Simulation summary

- m-HfO2 (111) slab in vacuum (P21/c, 3 cation layers), in-plane lattice relaxed, with areas as cut, bare: one-shot HSE06 on r²SCAN+rVV10 orbitals and geometries (remark: not checked against measurements; the k-mesh can miss a band edge) mean electron affinity χ of the two faces, referenced to the bulk conduction band minimum 2.35 eV
- freestanding (010)-oriented ZrO2 thin film 6 cation layers thick, cut from the ferroelectric orthorhombic Pca2_1 phase, polar axis c, with 3 H2O taken up on each face per 27 Å² cell: r²SCAN+rVV10 (remark: not checked against measurements; some molecules are loosely bound and turn easily; sensitive to the arrangement of H; the k-mesh can miss a band edge) mean electron affinity χ of the two faces, referenced to the bulk conduction band minimum 1.98 eV
- free-standing (010) slab of nonpolar orthorhombic (Pbcn) Hf0.5Zr0.5O2 with 8 cation layers, indexed on a 4.9 × 5.7 × 5.2 Å cell, Hf and Zr in alternate planes, bare: HSE06 on r²SCAN+rVV10 geometries (remark: not checked against measurements; the k-mesh can miss a band edge) E_vac − E_CBM(bulk) at the surface with the higher vacuum level 2.51 eV, EA (bulk band edge, lower-vacuum-level surface) 2.05 eV
- 5-cation-layer free-standing (110) slab of α-PbO2-structured TiO2 (Pbcn), indexed on a 4.5 × 5.5 × 4.9 Å cell, bare: one-shot HSE06 on r²SCAN+rVV10 orbitals and geometries (remark: not checked against measurements; one-shot gaps come out too wide in this compound; the k-mesh can miss a band edge) electron affinity χ (two-surface average) 3.62 eV, calculated band gap Eg (counting any surface states) 4.58 eV